Computed values

ordered Sc0.75Al0.25N (space group C2/m, no. 12) | PBE (remark: without LO-TO splitting) | top zone-centre optical mode: 653 cm-1
Nb5HfN6 (space group C2/m, no. 12) | SevenNet-0 (machine-learned potential) (remark: without LO-TO splitting) | top zone-centre optical mode: 605 cm-1
KClF4 (space group I4/mcm), on the lattice of KBrF4 | PBEsol (remark: without LO-TO splitting) | top zone-centre optical mode: 549 cm-1
In4PN3 (space group P-43m, no. 215) | PET-MAD-S 1.6 (machine-learned potential) (remark: without LO-TO splitting) | top zone-centre optical mode: 498 cm-1